When adsorbed SiH₃N(CH₃)₂ on a CoSi(100) surface terminated by cobalt and silicon and already carrying 2.6 acetylacetonate ligands per square nanometer (1.56 nm² cell, acac: acetylacetonate) is calculated with r2SCAN+rVV10//rev-vdW-DF2 (remark: the same calculation in rev-vdW-DF2 missed its lab check on clean surfaces; it may split as it lands; the slab's lower magnetic state isn't used), the adsorption energy, with more negative values meaning stronger binding is -0.39 eV.
We ran r2SCAN ΔSCF on r2SCAN+rVV10 geometries on a surface Zr atom (bonded to 6 O, and to N of the adsorbate; 0.9 Å below the adsorbate-free surface's top heavy atom; one of 2 alike) beside intact adsorbed Sn(NMe2)4 on bare monoclinic ZrO2(-111) (coverage 0.75 per nm²) (remark: its lab check passed, but had no case like this; less sure, as electrons probably drifted into a level that the hole pulls down; less sure for a transition metal in a compound) and found that its XPS chemical shift of Zr 3d5/2 from the substrate component is -0.28 eV and its relaxation contribution to the Zr 3d5/2 chemical shift with respect to the substrate peak is -0.03 eV.
When S bound to the Al vacancy in trigonal Ni₂Al₃ (P-3m1, trigonal) (lowest-energy V_Al site, S coordination: 5 Ni + 6 Al, incl. E_f(V_Al), μ_S from S₂(g), μ_Al from pure Al) is calculated with RPBE on rescaled r2SCAN geometries (remark: not checked against measurements), the solution energy without ZPE correction is 1.15 eV and the solution energy including r2SCAN zero-point energy is 1.16 eV.
We ran RPBE on one adsorbed S atom on an Os(0001) substrate (remark: the same calculation in r2SCAN+rVV10 missed its lab check on barriers) and found that its E_d (hopping, easiest direction) is 0.573 eV.
When an O atom (bonded to 3 Ga; 2.60 Å from the defect) at interstitial H (charge -1; as H on metal; nearest metals Ga at 1.7 Å, Ga at 1.9 Å, Ga at 2.8 Å, Ga at 3.2 Å and Ga at 3.3 Å) in Ga₂O₃ in the amorphous state is calculated with r2SCAN meta-GGA (remark: not checked against measurements; a learned potential made the glass; usually not the lowest form at this charge; without the cell's charged background, about 0.2 eV higher per unit of positive charge; with the core hole its sign may differ), the initial-state oxygen 1s core-electron binding energy minus its mean value in the film without defects is -0.33 eV and the O 1s binding energy shift without final-state effects, relative to the same atom in the absence of the defect is -0.14 eV.
We ran r2SCAN+rVV10 on a freestanding (101)-oriented Hf₀.₅Zr₀.₅O₂ thin film 8 cation layers thick, cut from the ferroelectric orthorhombic Pca2_1 phase (polarization along the c axis, alternating Hf/Zr layers, coverage of 1 HF per 37 Å² on each surface) (remark: not checked against measurements; includes the effect of the field from its faces' net charge; it may have no barrier to the lower form; only metastable) and found that its slab energy in excess of the bulk crystal and free HF at 0 K, divided by the total area of both surfaces is 0.906 J m⁻², its E_rel w.r.t. monoclinic P21/c bulk and HF(g) at 0 K is 298.7 meV per cation and its ΔE above the lowest-energy configuration found for the same film is 32 meV per cation.
We ran r2SCAN+rVV10 on 6 Nb atoms clustered on an α-cristobalite SiO₂(101) surface having 4.9 single surface hydroxyls (one OH per Si) per nm² (remark: this method missed its lab check; reactions weren't searched for, so a lower one may exist) and found that its ΔE (surface-bond-breaking vs lowest-energy intact configuration) is -4.77 eV.
When the Ga–B complex (Ga_As–B_Ga) in zincblende GaAs (F-43m, cubic) (charge -1, spin 1/2, about Cs symmetry, nucleus: B with 1 Ga at 2.12 Å and 3 As at 2.15 Å, part of the defect, 2.12 Å from the atom with the most spin) is calculated with r2SCAN on HSE06 geometries, the e²qQ/h for ¹¹B is -1.28 MHz and the atomic spin population (Voronoi partitioning) is -0.002 electrons.
We ran RPBE//rev-vdW-DF2 on CH₃O adsorbed on I-precovered Mo(321) with 6.3 I atoms per nm² (supercell area of 1.11 nm²) (remark: the same calculation in rev-vdW-DF2 missed its lab check on clean surfaces) and found that its reaction energy to form it from the gases CH₄, H₂O and H₂ is 0.76 eV and its adsorption energy difference from the bare surface (positive if weaker) is 0.93 eV.
We ran ωB97X-D3(BJ) on the gas-phase ligand exchange Ti(CH3)F3 + Al(CH3)3 → Ti(CH3)2F2 + Al(CH3)2F and found that its length of the newly formed Ti–C bond in the first product is 2.04 Å, its Mayer's bond order for the new titanium-carbon bond in the first-listed product is 1.12, its first product's Hirshfeld charge on titanium is 0.66 e, its length of the newly formed Al–F bond in the second product is 1.67 Å, its Mayer's bond order for the new aluminum-fluorine bond in the second-listed product is 1.06 and its net charge on Al in the second product from Hirshfeld population analysis is 0.65 e.
When an O atom (of a hydroxyl; neighbours Zn at 2.11 Å (which has 5 O), Zn at 2.13 Å (4 O), In at 2.32 Å (5 O); H at 0.989 Å; 0.99 Å from the defect) at interstitial H (charge +1; as a hydroxyl; nearest metals Zn at 2.4 Å, Zn at 2.5 Å, Zn at 2.6 Å, In at 2.7 Å and Zn at 3.0 Å) in non-crystalline In-Zn oxide of metal composition In:Zn = 1:2 (1 eV broadening, energies calibrated against the measured ZnO peak) is calculated with LAK with a full core hole on r2SCAN geometries (remark: not checked against measurements; a learned potential made the glass), the peak absorption cross section at the oxygen K edge (1st peak out of 2) is 1.43 Mb and the oxygen K-edge photoabsorption cross section at peak 2 of 2 is 0.36 Mb.
We ran LAK on r2SCAN geometries on a Ga atom (bonded to 4 O; 3.56 Å from the defect) at an O vacancy holding one H (charge +1; as H on metal; the missing O was bonded to 3 In; nearest metals In at 2.0 Å, In at 2.1 Å, In at 2.4 Å, Ga at 3.1 Å and Zn at 3.3 Å) in amorphous indium gallium zinc oxide with an atomic ratio of In:Ga:Zn = 2:3:1 (remark: such values missed their lab check; a learned potential made the glass) and found that its ⁷¹Ga C_Q is -17.3 MHz.